Calculated properties

| Compound | System | Theory | Remark | Result |
|---|---|---|---|---|
| amorphous HfO₂ surface with an OH density of 6.7 nm⁻² | ethanethiol adsorbed, 1.19 nm² cell, gas at 10 Pa | transition-state theory on ωB97M-V//r²SCAN+rVV10 | not checked against measurements; one patch of a glass that a learned potential made | lg θeq for molecular adsorption at 250 °C, with no reactions considered -3.8 |
| non-crystalline Si₃N₄ with 4.3 surface NH₂ and 4.3 surface NH per square nanometer | MoO2Cl2 adsorbed on a full inhibitor layer of benzoic acid (bound by PhCOOH + NH2* → C7H5O2* + NH3; 4.3 per nm²), 1.16 nm² cell, gas at 10 Pa | transition-state theory on optB88-vdW//r²SCAN+rVV10 | not checked against measurements; one patch of a glass that a learned potential made; the slab has a lower form; with estimated vibrations | lg θeq for molecular adsorption at 400 °C, with no reactions considered -9.6 |